formula  symmetry  system  theory  result
ordered CuW0.5Mo0.5O4  P-1  -  PBEsol  bulk modulus B 100 GPa
Li2NaO12Si4V  P2_1  -  r2SCAN  mass per unit volume 2.93 g cm⁻³; energy above the convex hull of competing phases 9 meV atom⁻¹; atomization energy per atom 5.88 eV atom⁻¹
C4Pt2Ti5  R-3m  -  r2SCAN  mass per unit volume 8.69 g cm⁻³; energy above the convex hull of competing phases 61 meV atom⁻¹; atomization energy per atom 6.85 eV atom⁻¹; D(EF) 0.29 per eV per atom
Co2O4Pd  P-3m1  -  r2SCAN  G 46 GPa; modulus of elasticity in tension 118 GPa
Bi2Ge3O9  P63/m  -  r2SCAN+rVV10  calculated VBM–CBM gap 3.64 eV
Sn4Te3Se  Pm-3m  -  r2SCAN+rVV10  average volume per atom 30.6 Å3/atom
In6KSe12Tl5  P4/nbm  -  HSE06  calculated band gap including spin-orbit coupling 1.08 eV
AgLuOTe  P4/nmm  -  r2SCAN  magnetic moment per atom 0.00 μ_B/atom
B25C6N25  P1  O substitutional on N  the study of a defect (r2SCAN+rVV10, against HSE06's band edges)  energy of formation of the defect with the Fermi energy at the gap centre, in the growth limit that favours it 1.17 eV
4H-NbSe2  P-6m2  -  r2SCAN+rVV10  elongation of the crystal's equilibrium form 1; flatness of the equilibrium crystal shape 4.64; fractional area of the dominant set of symmetry-equivalent faces on the Wulff polyhedron 56 %; mean specific surface energy of the Wulff polyhedron 0.41 J/m2; formation energy of a 5-nanometer particle -0.902 eV atom⁻¹
NOZr3  R-3  neutral N monovacancy  r2SCAN  change in net spin moment caused by a single vacancy 0.00 μ_B
CaNi4Y  F-43m  -  r2SCAN  mass per unit volume 6.71 g cm⁻³; energy above the convex hull of competing phases 29 meV atom⁻¹; atomization energy per atom 4.38 eV atom⁻¹; D(EF) 0.96 per eV per atom
Y2MgGeO6  P21/c  -  HSEsol  formation enthalpy -3.10 eV atom⁻¹
C28CuHf32S8  P3m1  -  PBEsol  formation enthalpy -1.07 eV atom⁻¹
ZnInO(PO4)  C2/c  -  r2SCAN+rVV10  formation enthalpy -2.11 eV atom⁻¹
B3CsMg4N6  P2_1/c  -  r2SCAN  elongation of the crystal's equilibrium form 1.64; flatness of the equilibrium crystal shape 5.76; fractional area of the dominant set of symmetry-equivalent faces on the Wulff polyhedron 78 %; mean specific surface energy of the Wulff polyhedron 0.28 J/m2; formation energy of a 5-nanometer particle -0.946 eV atom⁻¹; Wulff shape sphericity Ψ 0.50
BeTe2Zn  Pna2_1  -  DD-r2SCANH with spin-orbit coupling  calculated VBM–CBM gap 2.75 eV
Hf4MnO14Rb3Rh2  P-1  -  HSE06  calculated VBM–CBM gap 3.18 eV
HgZn11Ga4S16Cl4  P-4  -  r2SCAN+rVV10  mass per unit volume 4.06 g cm⁻³; energy above the convex hull of competing phases 26 meV atom⁻¹; atomization energy per atom 3.34 eV atom⁻¹
IrNi11Te8  Pm  spin polarisation off  r2SCAN  formation enthalpy -0.12 eV atom⁻¹
MgFe2O3  C2/c  neutral Fe vacancy, Fe-rich  r2SCAN+U  defect formation energy 0.65 eV
As4Au2Ca3Tb(10-17) surface  R-3m  -  r2SCAN  γ_surf 0.76 J/m2
CuGe3Ni2(10-10) surface  P6_3/mcm  -  r2SCAN  γ_surf 1.26 J/m2
Bi3O6Y  P2/c  -  r2SCAN+U  bulk modulus B 64 GPa
MnSc2O4  Fd-3m  (111) surface  r2SCAN+U  γ_surf 1.64 J/m2
ordered CdTe0.875Se0.125  F-43m  -  HSE06  calculated VBM–CBM gap 1.39 eV
GeS2  I-4  P substitutional on S  the study of a defect (r2SCAN+rVV10, against HSE06's band edges, with one trapped carrier's self-interaction removed)  energy of formation of the defect with the Fermi energy at the gap centre, in the growth limit that favours it 1.07 eV
GeO3Pd  Pnma  -  HSE06  calculated VBM–CBM gap 2.39 eV
orthorhombic InS  Pnnm  -  PBEsol  G 20 GPa; modulus of elasticity in tension 51 GPa
AlBe2CuTe4  I-4  -  HSE06  calculated smallest direct gap 2.39 eV; calculated band gap including spin-orbit coupling 2.13 eV
Ca2CuMoO6  P-1  -  r2SCAN+U  mass per unit volume 4.81 g cm⁻³
Hf2LuN8Ta4  P2/m  -  PBEsol  magnetic moment per atom 0.00 μ_B/atom